crystal  space group  case  functional  remark  result
orthorhombic Mg2La3Ga  No. 65  -  r2SCAN meta-GGA  -  formation energy -0.30 eV/atom
orthorhombic SrYLuH8  No. 25  2 + 2 superlattice  DFT-LDA  doubtful: it includes the strain energy of another functional's geometry  formation energy -0.49 eV/atom
tetragonal Li2RuIrNi2Ga2  No. 115  1 + 1 superlattice  r2SCAN meta-GGA  -  formation energy -0.28 eV/atom
trigonal Lu2H2ClI3  No. 156  -  r2SCAN+rVV10  -  mean electron effective mass 0.77 m_e
orthorhombic SrNi2Ge  No. 59  -  PET-OMat-S (machine-learned potential)  -  formation energy -0.41 eV/atom
tetragonal HfTiGe  No. 127  1 + 1 superlattice  r2SCAN meta-GGA  -  formation energy -0.65 eV/atom
MnSeTe  -  sheet, two layers, parallel, Se over Te  HSE03  -  net magnetic moment 1.05 μB/atom
Zr2Ti2Mn3Rh  P4/mmm  4 + 4 superlattice  DFT-LDA  -  density of states within about 0.4 eV of the Fermi level 1.127 states/eV per atom; spin polarisation near the Fermi level -30.26 %
rhombohedral SrNiCu2  No. 160  -  r2SCAN meta-GGA  -  lattice constant a 4.139 Å; lattice constant c 15.44 Å; density 5.944 g/cm³; mean distance to the nearest neighbour 2.525 Å; mean distance from Cu to its 6 nearest neighbours 2.427 Å
Sc3GeS2  Immm  -  HSE06 hybrid DFT  -  formation energy -1.72 eV/atom
tetragonal CaCdSi2O6  No. 123  1 + 1 superlattice  HSE06 hybrid DFT  -  formation energy -2.40 eV/atom
CdHgTe2  P4/mmm  1 + 1 superlattice  PET-OMat-S (machine-learned potential)  -  volume 28.9 Å³/atom